compound & symmetry & functional & remark & E$_{form}$ [eV per atom] \\
\hline
RuPd$_{2}$NiSi$_{4}$ (ruthenium palladium nickel silicide) & Pm, No. 6 & HSE06 & doubtful: it includes the strain energy of another functional's geometry & -0.65 \\
HNiTe$_{2}$ & Pmn2$_{1}$, No. 31 & r2SCAN+rVV10 & - & -0.03 \\